First-principles data

r2SCAN predicts that C3Mn7 (Pnma) has a mean interband ε″ (800–2500 nm) of 34. r2SCAN predicts that Ag3AuF12 (P-1) has a net magnetic moment μ of 0.00 μ_B/atom. r2SCAN predicts that Ge4Pd4Zr3 (Immm) has a colour parameter L* of 76, a colour parameter a* of -1, a CIELAB b* of -1 and a CIELAB chroma C* of 1. r2SCAN predicts that Ta11Nb4B20 (Immm) has a Bader volume averaged over Ta sites of 12.7 Å^3, a Bader volume averaged over Nb sites of 11.3 Å^3 and a Bader volume averaged over B sites of 8.9 Å^3.